Calculated properties

With r2SCAN+rVV10, we obtain for BaGaP2N5 (P212121) a total magnetic moment per atom of 0.00 μB/atom.